Formula & Symmetry & System & Functional & Result \\
\hline
Si$_{2}$GeSn & No. 40 & - & GGA-PBEsol & B$_{0}$ 64 GPa \\
BaIrPtGa$_{2}$ & No. 129 & (100)-oriented surface, 8.7 Å thin film & r²SCAN & surface energy per unit area 1.0 J m⁻² \\